Calculations on the band of the O-H stretch of hydrogen-bonded OH bonded to Si (the lower in wavenumber of 2 such; one mode per cell) at the reacting site after the step O-H* + HfCl4 → O-HfCl3* + HCl on α-quartz SiO₂(10-10) surface with 7.6 vicinal silanols/nm² (slab model with a cell area of 1.3 nm²) with r²SCAN+rVV10 (remark: such values missed their lab check in r2SCAN+rVV10; the product may have lower forms; rough for a hydrogen-bonded group) yield a 0→1 transition wavenumber (Morse oscillator estimate) of 3244 cm-1.

Calculations on the band of the antisymmetric N-H stretch of weakly hydrogen-bonded NH2 bonded to Hf and Si (one mode per cell) at the reacting site after the step N-H* + HfBr4 → N-HfBr3* + HBr on β-Si₃N₄(0001) with surface densities of 6.0 nm⁻² for NH₂ and 6.0 nm⁻² for NH (slab model with a cell area of 1.5 nm²) with r²SCAN+rVV10 (remark: such values missed their lab check in r2SCAN+rVV10; the product may have lower forms; rough for a hydrogen-bonded group) yield a 0→1 transition wavenumber (Morse oscillator estimate) of 3364 cm-1.

Calculations on the band of the O-H stretch of weakly hydrogen-bonded OH bonded to three La (the higher in wavenumber of 2 such; 2 modes per cell) at the reacting site after the step O-H* + HfCl4 → O-HfCl3* + HCl on La₂O₃(0001) (hexagonal, hydroxylated, 10.0 OH/nm²) (slab model with a cell area of 1.2 nm²) with r²SCAN+rVV10 (remark: such values missed their lab check in r2SCAN+rVV10; one of several forms of this termination; the product may have lower forms; rough for a hydrogen-bonded group) yield a 0→1 transition wavenumber (Morse oscillator estimate) of 3574 cm-1.

Calculations on the band of the O-H stretch of hydrogen-bonded OH bonded to Ga and In (one mode per cell) at the reacting site before the step O-H* + AlMe3 → O-AlMe2* + CH4 on amorphous InGaZnO₄ surface carrying 6.9 × 10¹⁴ OH/cm² (slab model with a cell area of 1.2 nm²) with r²SCAN+rVV10 (remark: such values missed their lab check in r2SCAN+rVV10; one small patch, and a learned potential made the glass; rough for a hydrogen-bonded group) yield a 0→1 transition wavenumber (Morse oscillator estimate) of 3111 cm-1.

Calculations on the band of the N-H stretch of weakly hydrogen-bonded NH bonded to two Hf and Si (one mode per cell) at the reacting site after the step N-H* + SiMe3(NMe2) → N-SiMe3* + HNMe2 on aminated m-HfO₂(001) carrying 3.8 μ2-NH₂ and 3.8 μ2-OH per nm² (slab model with a cell area of 1.1 nm²) with r²SCAN+rVV10 (remark: such values missed their lab check in r2SCAN+rVV10; the product may have lower forms; rough for a hydrogen-bonded group) yield a 0→1 transition wavenumber (Morse oscillator estimate) of 3232 cm-1.